Computed values

[DFT-PBEsol] SiGe (P-6m2): calculated band gap = 0.26 eV; vs experiment: Si0.5Ge0.5 (alloy, amorphous): optical gap 1.43 eV (film, hydrogenated a-Si,Ge:H, about 50 at.% Ge, magnetron sputtered, Tauc plot)
[PBE0@PBE] zinc blende silicon carbide: calculated band gap = 2.88 eV; vs experiment: band gap 2.36 eV (3C, 300 K)